DFT results

gaseous LaF, name: lanthanum monofluoride
functional: ωB97M-V//ωB97X-D3(BJ)
remark: spin-contaminated; not a one-electron transition, so may not be a spectrum's first strong band
La 6s character of the vertically ionized orbital: 82 %
La 5d character of the vertically ionized orbital: 13 %
contribution from outside the free atoms' occupied shells to the orbital emptied by vertical ionisation: 5 %
r$_{rms}$ (ionized orbital, vertical ionization): 2.4 Å